DFT results

PBEsol on r²SCAN geometries run on ZrB2 in P6/mmm, Ru on B's site, rich limits set by the pure elements or spontaneous vacancies, ignoring other compounds (remark: not checked against measurements; may not be converged with the cell's size) finished: Ru impurity formation energy in the Zr-rich limit, referenced to bulk Ru = 4.30 eV, Ru impurity formation energy in the B-rich limit, referenced to bulk Ru = 5.92 eV
ωB97M-V//r²SCAN+rVV10 run on amorphous HfO2 with 6.7 F per nm², etch step *HfF4 + *O + HF(g) + HF(g) → *HfF4-F + *O-H + HF(g) (HF splitting its H-F bond over HfF4 and O, with a second HF as the proton's relay), at a site where one Hf atom starts bonded to O at 1.96, O at 2.03, O at 2.03, F at 2.16, F at 2.18, F at 2.25, F at 2.43 Å, 1.19 nm² cell (remark: not checked against measurements; a barrierless path may exist; a higher saddle may lie on the way; one patch of a glass that a learned potential made; one site of one small amorphous model; other bonds change too; the product isn't quite the equation's; the saddle covers only a later part of the step; the saddle covers only part of the step; the saddle may be that of another motion; the surface is metastable, as it has a lower form) finished: reverse reaction barrier with the products still adsorbed = 0.01 eV